α-cristobalite SiO2(101) with 4.9 Q³ silanols/nm², C atom (in a molecule with no bond to the surface; bonded to 3 H and Si; one of 2 alike) of intact adsorbed SiMe2(NMe2)2, θ = 0.61 nm⁻²
functional: HSE06 ΔSCF on r²SCAN+rVV10 geometries
remark: its lab check passed, but had no case like this
C 1s core-level binding energy (CLBE, from the surface's pre-adsorption vacuum level, aligned to one measured peak): 290.06 eV